Computed values

crystal  space group  system  functional  remark  result  experiment
lead sulfide (PbS)  Cmcm, no. 63  -  GLLB-SC  -  hole mass (harmonic mean over directions) 0.255 m_e  PbS (Fm-3m): hole mass = 0.1 m_e
Rh5Cu2  Immm, no. 71  -  hybrid DFT (HSE06)  -  density of states within about 0.2 eV of the Fermi level 0.775 states/eV per atom  -
Zr3Ni4Ge4  Immm, no. 71  [100], [010] shear strain component = +4.5%  DFT (r2SCAN)  -  calculated band gap 0.00 eV  -
CaAgTeF  P4/nmm, no. 129  uniaxial strain ∥ [001]: +1%, transverse dimensions constant  DD-r²SCANH  -  calculated smallest direct gap 2.511 eV  -
V2WFe2  R-3m, no. 166  -  MACE-MPA-0 (machine-learned potential)  -  shear modulus (Hill average) 77.97 GPa; Young's modulus (Hill average) 206.5 GPa; elastic constant C11 332.4 GPa; elastic constant C12 172.2 GPa; elastic constant C13 132.3 GPa; elastic constant C33 252.3 GPa  -
Lu4CSeS  Imma, no. 74  -  PET-MAD-S 1.6 (machine-learned potential)  -  formation energy -1.31 eV/atom  -
Sr2Zn3Al5  P-4m2, no. 115  (110) biaxial strain, ε = +3%  r²SCAN-L  -  volume 21.7 Å³/atom  -
CuAu-I-type PtMn  -  uniaxial strain ∥ [100]: +2.25%, transverse dimensions constant  DFT-PBEsol  doubtful: the run may have ended in a false, metastable or unconverged electronic or spin state  density of states within about 0.4 eV of the Fermi level 0.608 states/eV per atom; largest spin moment on one atom 3.579 μB  unstrained PtMn (tetragonal, P4/mmm): ordered moment = 4.3 μB (for Mn, 290 K)
CBr2Se4  Pna21, no. 33  -  DSH  -  calculated band gap 2.97 eV  -
tantalum phosphide (TaP)  Fm-3m, no. 225  -  SOGGA11  -  density of states within about 0.2 eV of the Fermi level 0.728 states/eV per atom; mean Fermi velocity 7.176 10⁵ m/s  -
C30H20  P-1, no. 2  under an applied pressure of 2 GPa  rVV10  doubtful: the cell isn't fully relaxed  hole mass (harmonic mean over directions) 5.137 m_e  -
rock-salt ScP  Fm-3m  -  SOGGA  -  calculated band gap 0.00 eV  band gap = 1.1 eV (p to d gap)